DFT results

| Compound | Space group | System | Method | Distance from Cr to O (the 4th nearest O) [Å] | Stretching force constant between Cr and O (the 4th nearest O) [eV/Å²] | Distance from Cr to O (the 5th nearest O) [Å] | Stretching force constant between Cr and O (the 5th nearest O) [eV/Å²] | Distance from Cr to O (the 6th nearest O) [Å] | Stretching force constant between Cr and O (the 6th nearest O) [eV/Å²] |
|---|---|---|---|---|---|---|---|---|---|
| monoclinic HfO2 | P21/c | Cr on Hf's site, charge -1, 3 unpaired electrons | HSE06 | 2.08 | 0.7 | 2.14 | -0.5 | 2.20 | -1.5 |